* cobalt disilicide, (597)-oriented surface, fluorite-type, no reconstruction, stoichiometric stepped surface with (111) terraces ending in a full Si-Co-Si layer, edge termination ranked second in stability by PBEsol at the midpoint of the chemical potential range, minimum coordination number 5 (on Si): LDA on rescaled PBEsol geometries (remark: not checked against measurements) E_vac − EF 5.11 eV
* ruthenium metal (space group P63/mmc), cleavage along a (0001) plane doped with W at Ru sites, W coverage 3.95 atoms nm⁻² or 1 per 4 primitive 1×1 cells, no net cell charge, cleavage through a 2.13 Å interlayer gap, W on the relaxed free surface after separation: r2SCAN meta-GGA E_vac − EF (of the face with W) 5.04 eV